Compound	Space group	Theory	Mean Bader charge (Cs) [e]	Mean Bader charge (Ni) [e]	Mean Bader charge (Ta) [e]	Mean Bader charge (S) [e]
cesium tantalum nickel sulfide (Cs3Ta2Ni3S8)	C2, no. 5	r²SCAN+rVV10	0.82	0.49	1.90	-0.97